Simulation summary

* Mo₀.₂₃₃V₀.₇₆₇B (Cmcm, orthorhombic), random solid solution: r2SCAN mean nearest neighbour distances (Mo–B) 2.30 Å, mean nearest neighbour distances (V–B) 2.27 Å
* A-type lanthanum oxide, O-site N complexed with a La monovacancy: PBE0 (remark: N_O(+4) may not be converged) binding energy (positive if they attract) (N_O(+4) + v_La(-3) → N_O–v_La(+1)) 3.52 eV
* karrooite (magnesium dititanate), (001) face, O termination above TiO, from the bulk band edges: HSE06 ionization energy 8.06 eV
* PdP₂O₆ (C2/c, monoclinic), Pd monovacancy: r2SCAN with HSE06 band edges (remark: The perfect crystal gains by a distortion that a defect or a carrier set off in another calculation, so it is probably unstable at 0 K, and these numbers are for the undistorted form) zero phonon line (electron capture at charge -1) 2.00 eV, relaxation energy (electron capture at charge -1) 1.06 eV, mean phonon energy (electron capture at charge -1) 106 meV, classical barrier to nonradiative capture (electron capture at charge -1) 0.21 eV, emission peak if radiative (electron capture at charge -1) 0.94 eV, emission width at 300 K (electron capture at charge -1) 0.80 eV
* Bi₂₅GaO₃₉ (P1, triclinic), interstitial Bi: r2SCAN with HSE06 band edges (remark: further charges may be stable) transition level above valence band (+3/+1) 2.56 eV, transition level below conduction band (+3/+1) 0.86 eV
* rutile GeO2 (P42/mnm), Ga on Ge's site next to N on O's site: r2SCAN metastable transition level above valence band (+2/+1) 0.06 eV
* Cs2CdSn3Se8 (P212121), Cs on Cd's site, in the growth that favours it most: r2SCAN+rVV10 with HSE06 band edges formation energy with Fermi level at valence band top (charge +3) 1.04 eV, formation energy with Fermi level at valence band top (charge +1) 1.41 eV, formation energy with Fermi level at valence band top (charge 0) 2.25 eV, formation energy with Fermi level at valence band top (charge -1) 3.28 eV
* rhombohedral perovskite lanthanum aluminate, O-site N complexed with La-site Sr: r2SCAN lowest energy found relative to the nearest pair (charge -2, 4.56 Å apart) -0.08 eV, lowest energy found relative to the nearest pair (charge -2, 4.64 Å apart) -0.09 eV, lowest energy found relative to the nearest pair (charge -2, 4.65 Å apart) -0.09 eV, lowest energy found relative to the nearest pair (charge -2, 4.74 Å apart) -0.09 eV